aqueous-phase Ge–H bond breaking by F⁻ attack on a GeH(GeH3)(OH)–H cluster representing germanium, explicit solvation by 3 further H2O, 1 mol dm⁻³ etchant, by an associative mechanism by PBE0-D3(BJ)/SMD//B3LYP-D4 (remark: this method missed its lab check; in ωB97M-V/SMD it lies below a neighboring minimum, so is no barrier from that side) -> free energy of the third activated complex (H transfer) relative to the sum of the individual reactant free energies at 25 °C 132.5 kJ mol⁻¹
hydrolytic Si–N scission by liquid H2O in a Si(NH2)3-NHSi(OH)3 cluster representing silicon nitride, associative pathway in pure water, 3 extra explicit H2O by r²SCAN-D4/SMD//B3LYP-D4 (remark: this method missed its lab check; in ωB97M-V/SMD it lies below a neighboring minimum, so is no barrier from that side) -> free energy of the third activated complex (H transfer) relative to the sum of the individual reactant free energies at 25 °C -7.2 kJ mol⁻¹, fourth transition-state free energy with respect to infinitely separated reactants (hydrogen transfer, 25 °C) -7.4 kJ mol⁻¹
aqueous-phase scission of the Si-O linkage by HF2⁻ in the Si(CH3)(OH)2-OH cluster representing an organosilicate low-κ dielectric, explicit solvation by 3 further H2O, 1 mol dm⁻³ etchant, by an associative mechanism by r²SCAN-D4/SMD//B3LYP-D4 (remark: this method missed its lab check) -> Gibbs free energy of TS3 (Si-O bond cleavage) relative to the separated reactants at 25 °C 35.7 kJ mol⁻¹, ΔG of the product complex vs. separated reactants (25 °C) -4.6 kJ mol⁻¹
the aqueous cleavage of the Si-C bond of Si(OSiH3)2(OH)-CH3 (a cluster model of a low-k organosilicate) by acid hydrolysis with H3O⁺, 3 further explicit waters, etchant at 1 mol/L, dissociative path by ωB97M-V/C-PCM//B3LYP-D4 (remark: this method missed its lab check; no saddle was found, so a constrained structure stands in for it; in ωB97M-V/SMD it lies below a neighboring minimum, so is no barrier from that side; probably too high, as the hydronium must stay beside the bond) -> Gibbs energy of the third transition state relative to the separated reactants (Si-O forms, Si-C breaks and H transfer, 25 °C) 177.5 kJ/mol